PET-MAD-S 1.6 (machine-learned potential) predicts that CsNa<sub>2</sub>RbSSe (Pmm2, orthorhombic) has a relative energy E<sub>rel</sub> (reference: Imm2 ordering) of 3.354 meV atom⁻¹.